a-InGaZnO (In:Ga:Zn = 2:1:2), O atom (bonded to 3 In and 1 Zn; 3.48 Å from the defect) at interstitial H (charge +1; as a hydroxyl; nearest metals In at 2.6 Å, Zn at 2.7 Å, In at 2.7 Å, In at 2.7 Å and In at 2.8 Å) by r2SCAN (remark: not checked against measurements; a learned potential made the glass; without the cell's charged background, about 0.2 eV higher per unit of positive charge; with the core hole its sign may differ) → initial-state O 1s binding-energy shift (relative to its element's mean in the defect-free film) -0.01 eV, initial-state O 1s binding-energy shift (relative to the same atom without the defect) 0.14 eV
amorphous In-Ga-Zn oxide (In:Ga:Zn = 4:2:3), O atom (bonded to 3 In; to 4 In without the defect; 2.94 Å from the defect) at an O vacancy holding two H (charge +2; as one H on metal and a hydroxyl; the missing O was bonded to 3 In; nearest metals In at 2.1 Å, In at 2.5 Å, Zn at 2.8 Å, In at 2.9 Å and Zn at 3.4 Å) by r2SCAN (remark: not checked against measurements; a learned potential made the glass; without the cell's charged background, about 0.2 eV higher per unit of positive charge; with the core hole its sign may differ) → initial-state O 1s binding-energy shift (relative to its element's mean in the defect-free film) -0.12 eV, initial-state O 1s binding-energy shift (relative to the same atom without the defect) -0.48 eV
amorphous InGaZnO4, O atom (bonded to 2 Ga and 1 Zn; 3.92 Å from the defect) at an O vacancy (charge +2; the missing O was bonded to 2 In and 1 Ga; nearest metals In at 2.3 Å, Ga at 2.9 Å, In at 3.0 Å, Ga at 3.7 Å and Ga at 3.8 Å) by r2SCAN (remark: not checked against measurements; a learned potential made the glass; without the cell's charged background, about 0.2 eV higher per unit of positive charge; with the core hole its sign may differ) → initial-state O 1s binding-energy shift (relative to its element's mean in the defect-free film) -0.16 eV, initial-state O 1s binding-energy shift (relative to the same atom without the defect) 0.07 eV
a-InGaZnO (In:Ga:Zn = 3:1:1), O atom (bonded to 2 In and 1 Ga; 2.75 Å from the defect) at interstitial H (charge -1; as a hydroxyl; nearest metals In at 2.5 Å, Zn at 2.7 Å, In at 2.7 Å, In at 2.8 Å and Zn at 3.1 Å) by r2SCAN (remark: not checked against measurements; a learned potential made the glass; it may ionize in a larger cell; metals trap two of the electrons, and in HSE06 such forms are almost never as stable as charge +1; without the cell's charged background, about 0.2 eV higher per unit of positive charge; with the core hole its sign may differ) → initial-state O 1s binding-energy shift (relative to its element's mean in the defect-free film) -0.02 eV, initial-state O 1s binding-energy shift (relative to the same atom without the defect) 0.01 eV